Calculated properties

crystal, space group, system, method, remark, result
gaseous Ir(OH), -, name: hydroxoiridium, B2GP-PLYP-D3(BJ)//ωB97X-D3(BJ), not checked against measurements; a ground state's spin is unsure, adiabatic electron affinity 1.24 eV
In-Ga-O in the amorphous phase (In:Ga at. ratio 1:2), -, "O atom (bonded to 3 Ga at 1.84 to 2.07 Å), quenched sample no. 1, free of defects", r2SCAN with semicore states, such values missed their lab check; a learned potential made the glass, quadrupole coupling C_Q of ¹⁷O -5.80 MHz
the first transition state in the aqueous cleavage of the Si-H bond of Si(GeH3)(SiH3)(OH)-H (a cluster model of SiGe) by OH⁻, -, "3 further explicit waters, etchant at 1 mol/L, associative path; at this point: Si-O forms and H transfer", B3LYP-D4/C-PCM, -, Si-H distance (bond to the leaving group) 1.478 Å; magnitude of the imaginary frequency 676 cm-1; Si-O distance (forming bond) 2.590 Å; angle between the forming bond and the bond to the leaving group 73 degrees
"a-InGaZnO4 (low density, 4.75 g/cc)", -, "Zn atom (bonded to 4 O; 2.47 Å from the defect) at interstitial H (charge +1; as a hydroxyl; nearest metals Zn at 2.5 Å, Ga at 2.6 Å, Zn at 2.6 Å, In at 2.6 Å and In at 2.8 Å)", r2SCAN, such values missed their lab check; a learned potential made the glass, quadrupole coupling C_Q of ⁶⁷Zn 26.5 MHz; field-gradient asymmetry η 0.21
"La-doped layered hexagonal GaN (16.7% of cation sites, layers held flat)", -, "on a wurtzite-phase (0001) template at +2% epitaxial strain, single quasirandom Ga40La8N48 supercell", LDA, not checked against measurements, energy relative to the wurtzite film 387.0 meV per formula unit
dissociation of adsorbed cyclo[C(CH2CH3)CH2CH2CH2CH2CH2] into cyclo[C(CH2CH3)CH2CH2CH2CH2CH]* and H* on Mo(110), -, -, harmonic transition-state theory on rev-vdW-DF2, this method missed its lab check on barriers, "log10 of the forward rate constant in s⁻¹ (200 °C) 12.2; log10 of the forward rate constant in s⁻¹ (300 °C) 12.4; log10 of the forward rate constant in s⁻¹ (400 °C) 12.6; log10 of the backward rate constant in s⁻¹ (300 °C, per site at unit coverages) 4.7"
self-trapped holes (a peroxide at charge +2) in amorphous In-Ga-Zn oxide (In:Ga:Zn = 4:2:3), -, "on atoms within a few Å of an O site at the top of the valence band, originally bonded to In at 2.10 Å, In at 2.11 Å, In at 2.17 Å, Zn at 2.34 Å, Fermi level at the conduction band minimum, against the perfect film", HISS, "a learned potential made the glass; not checked against measurements, and a related check on crystals missed; a single hole may be bound too weakly; one site in one model", formation energy (charge +1) 2.21 eV
bare TiN(100), -, "inhibitor layer of butanal (bound by butanal → C4H7O* + ½ H2), 1.78 nm² cell", rev-vdW-DF2//r2SCAN+rVV10, r2SCAN+rVV10 missed its lab check on layers' densities and losses, reaction energy per added molecule (from 0 to 0.6 per nm²) -1.24 eV; reaction energy per added molecule (from 0.6 to 1.1 per nm²) -1.32 eV; reaction energy per added molecule (from 1.1 to 2.2 per nm²) -1.36 eV; reaction energy per added molecule (from 2.2 to 2.8 per nm²) -1.30 eV; reaction energy per added molecule (from 2.8 to 3.9 per nm²) -1.15 eV; reaction energy per added molecule (from 3.9 to 4.5 per nm²) -0.82 eV
SrHg3, "P6_3/mmc, #194", DFT-r2SCAN optimised crystal structure, LAK, -, ballistic conductance per area (across the (0001) plane) 0.622 ×10¹⁵ S/m²; ballistic conductance per area (across the (10-10) plane) 0.501 ×10¹⁵ S/m²; ballistic conductance per area (across the (11-20) plane) 0.515 ×10¹⁵ S/m²; ballistic conductance per area (across the (10-11) plane) 0.581 ×10¹⁵ S/m²
surface decomposition of CH3C(CH2)OH* to CH3C(CH)OH* + H* on the Al termination of RuAl(100), -, -, harmonic transition-state theory on rev-vdW-DF2, this method missed its lab check on barriers, "log10 of the forward rate constant in s⁻¹ (200 °C) -1.3; log10 of the forward rate constant in s⁻¹ (300 °C) 1.4; log10 of the forward rate constant in s⁻¹ (400 °C) 3.3; log10 of the backward rate constant in s⁻¹ (300 °C, per site at unit coverages) 3.0; log10 of the reaction probability per collision from the gas (300 °C) -4.9"
gas-phase dissociative ionization e⁻ + MoCp2(OMe)2 → MoCp2(OMe)⁺ + OCH3 + 2 e⁻, -, -, B2GP-PLYP-D3(BJ)//ωB97X-D3(BJ), not checked against measurements, thermochemical threshold energy at 0 K 7.84 eV
bare Ru(0001), -, "reaction Ru(cymene)(chd) → C16H21Ru* + H* (by C-H scission; Ru(cymene)(chd) = (1,3-cyclohexadiene)(p-cymene)ruthenium) at a full inhibitor layer of bis(dimethylamino)dimethylsilane (bound by SiMe2(NMe2)2 → SiC6H17N2* + ½ H2; 1.9 per nm²), less one molecule per cell,, 1.57 nm² cell", r2SCAN+rVV10, -, reacting C-H distance at the transition state 1.49 Å; reacting H-Ru distance at the transition state 1.72 Å; reacting C-Ru distance at the transition state 2.15 Å